{"formula": "hydrogenated amorphous silicon, with 10% H (modelled as H12Si108)", "case": "reaction Si-Si + H2 → Si-H + H-Si of one molecule with one Si-Si bond, at one 2.34 Å bond picked for a low transition state, with the attacked Si bonded to 4 Si, and the leaving Si to 4 Si at angles of 93°, 104° and 139° to the bond", "xc": "r²SCAN+rVV10", "remark": "a learned potential made the glass; some cells of the glass have a lower form", "ΔE_ZPE (free gas + empty glass → pre-reactive complex) [eV]": 0.09, "ZPE(products) − ZPE(free reactant molecule) − ZPE(empty glass) [eV]": 0.14}
{"formula": "a-SiBCN (8 at.% H, Si28B24N54C8H10 supercell)", "case": "reaction B-C + HF → B-F + H-C of one molecule with one B-C bond, at one representative 1.61 Å B–C bond, attacked B coordinated by 2 N and 1 C, leaving C by 1 B and 3 Si at 102°, 110° and 132° to that bond", "xc": "r²SCAN+rVV10", "remark": "the glass is a bond-switching model; this glass's gap and easiest reactions may be those of defects", "ΔE_ZPE (free gas + empty glass → pre-reactive complex) [eV]": 0.07, "zero-point energy (ZPE) contribution to the transition state energy, referenced to the isolated molecule and the empty glass [eV]": -0.05, "ZPE(products) − ZPE(free reactant molecule) − ZPE(empty glass) [eV]": 0.12}